{"compound": "Ge2 Pd1 Pt1", "space_group": "Pmn2_1", "system": "under biaxial strain of -0.75% in the (001) plane", "method": "DFT-HSE06", "theoretical electronic band gap [eV]": 0.00}
{"compound": "hexagonal strontium nickelate", "system": "6 GPa", "method": "DFT-r2SCAN", "cell volume per atom [Å^3/atom]": 11.3}
{"compound": "Nb1 Rh2 Zn1", "space_group": "Fm-3m", "method": "DFT (LDA)", "electronic density of states near the Fermi level (within about 0.2 eV) [states/eV per atom]": 0.810, "mean Fermi speed [10⁵ m/s]": 2.647}
{"compound": "B3 N5 Sb2", "space_group": "I-4m2", "system": "fixed Al2B3N5 cell", "method": "DFT-r2SCAN", "mean distance to the closest neighbouring atom [angstrom]": 1.670, "⟨d⟩ from the Sb site to its 4 NNs [angstrom]": 2.019}
{"compound": "Ba1 Mg1 O1 Sb2 Sr2", "space_group": "I4mm", "method": "SCAN0", "theoretical direct band gap [eV]": 2.240}
{"compound": "VNi7", "space_group": "Fm-3m", "method": "MEAM (force field)", "isotropic shear modulus μ (Hill approximation) [GPa]": 87.18, "E_VRH [GPa]": 225.6, "C11 [GPa]": 263.8, "C12 [GPa]": 141.9, "C44 [GPa]": 110.8, "ν (Hill average)": 0.294}
{"compound": "TlAsP2Se6", "space_group": "P21", "method": "MN15", "theoretical direct band gap [eV]": 3.307}
{"compound": "Al2 As1 P1", "space_group": "R3m", "method": "DFT-HSE06", "cell volume per atom [Å^3/atom]": 21.6}